Calculated properties

sodium interstitial close to the SiO2/Si3N4 interface, d = 4.4 Å from interface 2 into a-Si3N4, bonding: 4 N (q = +1), 4 N (q = -1) | r2SCAN (remark: one site in one model; a metastable level in HSE06; the same calculation in HSE06 missed its lab check) | (+1/0) charge transition level above the a-Si3N4 VBM: 2.14 eV | (0/-1) charge transition level above the a-Si3N4 VBM: 0.99 eV